Computed values

| Crystal | Space group | Case | Method | Remark | Result |
|---|---|---|---|---|---|
| Mg2Ir2P | No. 127 | - | PET-OMat-S (machine-learned potential) | without LO-TO splitting | highest phonon wavenumber at q = 0 (without LO–TO splitting) 399 1/cm |
| CsInBr2 | C2/c | - | PBEsol | - | average volume per atom 40.6 Å3/atom |
| LuCoIrGe2 | No. 119 | -1.5% (001) biaxial strain | rev-vdW-DF2 | - | density of states within about 0.2 eV of the Fermi energy 0.410 states/eV per atom; strain energy per atom 5.812 meV atom⁻¹; average in-plane stress (tensile positive) -3.924 GPa |
| Cd5HgTe6 | No. 156 | - | LDA | - | reciprocal of the direction-averaged inverse hole effective mass 0.103 m0 |
| CaSnS2 | P4/nmm | started as Pmn21 | LDA | - | ΔE relative to P21/m -0.01 meV atom⁻¹ |
| gamma''-NbNi3 | - | +1% axial strain in the [001] direction | PET-OMat-S (machine-learned potential) | - | lowest optical phonon frequency at Γ (imaginary shown as negative) 167.2 1/cm |
| Zr3Au2In | No. 123 | - | HSE06 | - | ΔH_f -0.45 eV per atom |
| CaOsO4 | No. 88 | - | r2SCANh | - | theoretical E_gap 1.63 eV |
| Al2PSb | No. 115 | -1% (110) biaxial strain | r2SCAN | - | average volume per atom 24.4 Å3/atom |
| Li2BaSe2 | No. 164 | same cell size and shape as Li2SrSe2 | DD-PBE0 | - | theoretical E_gap 3.62 eV |
| La2SH4 | No. 166 | - | r2SCAN | - | lowest optical phonon frequency at Γ (imaginary shown as negative) 84.21 1/cm; average high-frequency dielectric constant 6.283; polarization-averaged long-wavelength refractive index 2.506; optical anisotropy Δn (n_e − n_o) -0.097 |
| Mg6InAl | No. 38 | - | HSE06 | - | VRH shear modulus G 15.43 GPa; aggregate Young's modulus Y (VRH) 41.29 GPa; Poisson's ratio (Voigt–Reuss–Hill average) 0.338; longitudinal wave speed c_L in a polycrystal 4.814 km s⁻¹; S-wave velocity of the polycrystalline material 2.381 km s⁻¹; Debye temperature from elastic constants 284.2 K |